Simulation summary

LDA run on Pd3S2 [R32, rhombohedral] finished: formation energy = -0.35 eV per atom
HSE06 run on Y2PtAg [Amm2, orthorhombic] finished: formation energy = -0.86 eV per atom
N12 run on CaAgAsO4 [Cmcm, orthorhombic] finished: formation energy = -1.67 eV per atom
BLYP+D3(BJ) run on ordered Sr2Si0.5Ge0.5O4 [F222, orthorhombic] finished: formation energy = -3.09 eV per atom
rev-vdW-DF2 run on Mo3SSe5 [P3m1, trigonal] (remark: doubtful: it includes the strain energy of another functional's geometry) finished: formation energy = -0.49 eV per atom
WC run on Li2SrOsO6 [Fm-3m] (remark: doubtful: it includes the strain energy of another functional's geometry) finished: formation energy = -1.54 eV per atom
LDA run on ScTiN2 [R-3m, rhombohedral] finished: formation energy = -2.57 eV per atom
LDA run on LaYZn2In2 [P-3m1] (remark: doubtful: it includes the strain energy of another functional's geometry) finished: formation energy = -0.51 eV per atom
PBEsol run on PdIn2 [Fm-3m, cubic] finished: formation energy = -0.41 eV per atom
HSE06 run on HfSi2GeS8 [Cmm2, orthorhombic] finished: formation energy = -0.51 eV per atom
TPSS run on Sr2Al2Si2P5N [P1] (remark: doubtful: it includes the strain energy of another functional's geometry) finished: formation energy = -0.74 eV per atom
PBEsol run on SrSc2Se4 [Fd-3m] finished: formation energy = -1.70 eV per atom
PBEsol run on MnAgGa [P6_3/mmc, hexagonal] finished: formation energy = 0.12 eV per atom
TM run on BaSrAuBi [F-43m, cubic] finished: formation energy = -0.80 eV per atom
PBEsol run on TaB3 [C2/m, monoclinic] finished: formation energy = -0.45 eV per atom
SevenNet-l3i5 (machine-learned potential) run on ordered YSb0.2As0.8 [Immm, orthorhombic] finished: formation energy = -1.45 eV per atom
PET-OMat-S (machine-learned potential) run on Cu2CdSiS4 [Pc, monoclinic] finished: formation energy = -0.51 eV per atom
r2SCAN run on Ga2AlAs3 [C222] finished: formation energy = -0.51 eV per atom
HSE06 run on Mo6PtAg [Pm-3] finished: formation energy = 0.22 eV per atom
SCAN run on SrTiIrGa [F-43m, cubic] finished: formation energy = -0.21 eV per atom
SevenNet-0 (machine-learned potential) run on calcium peroxide (CaO2) [Pa-3, cubic] finished: formation energy = -1.92 eV per atom [lab value: CaO2 (I4/mmm): formation enthalpy = -654.82 kJ/mol (298 K)]
PET-OMat-S (machine-learned potential) run on NiAl2 [Cmcm, orthorhombic] finished: formation energy = -0.37 eV per atom
RPA@r²SCAN run on Hf3C2N [P-3m1, trigonal] finished: formation energy = -1.37 eV per atom
SOGGA run on V5Ga [Cmmm, orthorhombic] finished: formation energy = -0.14 eV per atom
r2SCAN run on CdInSbSe [R3m, rhombohedral] finished: formation energy = -0.47 eV per atom
r²SCAN+SOC run on Au2Pd2In [C2/m, monoclinic] finished: formation energy = -0.33 eV per atom
SOGGA11 run on WCoGe [P6_3mc, hexagonal] finished: formation energy = -0.02 eV per atom
HSE06 run on InSbS2 [P4/mmm, tetragonal] finished: formation energy = -0.12 eV per atom
PET-MAD-S 1.6 (machine-learned potential) run on MgAgF3 [R-3, rhombohedral] finished: formation energy = -2.75 eV per atom
PET-OMat-S (machine-learned potential) run on Cs2TlInBr4 [P2/m, monoclinic] finished: formation energy = -1.40 eV per atom
r²SCAN+rVV10 run on Pb3PtS7Te [R3m, rhombohedral] finished: formation energy = -0.29 eV per atom
r²SCAN+rVV10 run on MnNi2 [Fd-3m, cubic] (remark: not the ground state) finished: formation energy = -0.17 eV per atom